{"formula": "ordered In₀.₅Al₀.₅Sb₀.₅As₀.₅", "sg": "P3m1, trigonal", "xc": "HSE06", "cell length a [Å]": 4.329, "lattice constant c [Å]": 7.104, "ρ_calc [g/cm³]": 4.874, "avg. NN distance rNN [Å]": 2.564, "shortest nearest-neighbor distance [Å]": 2.471}
{"formula": "fluorite-type AuIn₂", "case": "gallium at the indium position (Ga_In), 1 in 16", "xc": "r2SCAN", "cell length a [Å]": 6.549, "mean dopant–neighbour distance over the 4 closest atoms [Å]": 2.768, "volume change per atom [%]": -1.119}
{"formula": "MgIn8", "sg": "I4/mmm", "case": "Zn substituting for Mg, 1 in 4", "xc": "r2SCAN", "cell length a [Å]": 9.625, "lattice constant c [Å]": 4.934, "mean dopant–neighbour distance over the 12 closest atoms [Å]": 3.240, "volume change per atom [%]": -0.514}
{"formula": "Hf5Si4", "sg": "P63/mcm", "case": "As substituting for Si (8-fold site), 12.5% As", "xc": "r2SCAN", "cell length a [Å]": 8.121, "lattice constant c [Å]": 5.584, "mean dopant–neighbour distance over the 8 closest atoms [Å]": 2.671, "volume change per atom [%]": 0.739}